Simulation summary

When wurtzite aluminum arsenide (space group P63mc, hexagonal) is calculated with rev-vdW-DF2, the elastic stiffness constant C44 is 31.74 GPa. We ran PET-OMat-S (machine-learned potential) on Hf3Zr3AlSn (space group R-3, rhombohedral) ((2,2) superlattice) and found that its bulk elastic modulus is 98 GPa. We ran PET-MAD-S 1.6 (machine-learned potential) on InGaSb2 (space group P3m1, trigonal) ((4,4) superlattice) and found that its E_f is -0.2 eV per atom. When CsMgBr3 (space group P63/mmc) is calculated with LAK, the electron effective mass is 0.32 m_0. We ran GGA-PBEsol on CdZnTe2 (space group I-42d, tetragonal) and found that its unit-cell parameter a is 6.295 Å, its c-axis lattice parameter is 12.47 Å, its calculated density is 5.818 g/cc, its mean nearest-neighbour distance is 2.677 Å and its mean bond length at the Zn site for 4-fold coordination is 2.633 Å. We ran GGA-PBE on BaCdAsF (space group P4/nmm, tetragonal) and found that its cell volume per atom is 24 Å³ per atom. When MnPtSe2 (space group Pmma, orthorhombic) is calculated with r2SCAN meta-GGA, the theoretical energy gap is 0.0 eV. We ran DFT-LDA on a two-dimensional crystal of Bi2SeTe2 (bilayer, one layer rotated by 180°, Te directly above Se) and found that its theoretical energy gap is 0.4 eV.